Computed values

Crystal; Case; Functional; Remark; ¹⁷O quadrupolar coupling constant C_Q [MHz]
amorphous InGaZnO4; "O atom (bonded to 1 Ga and 2 Zn; to 1 Ga and 3 Zn without the defect; 3.01 Å from the defect) at interstitial H (charge +1; as a hydroxyl; nearest metals Ga at 2.3 Å, Zn at 2.4 Å, Zn at 2.6 Å, In at 2.8 Å and In at 2.8 Å)"; HSE06 on r2SCAN geometries; "such values missed their lab check; a learned potential made the glass; includes a lasting rearrangement of the glass"; 5.48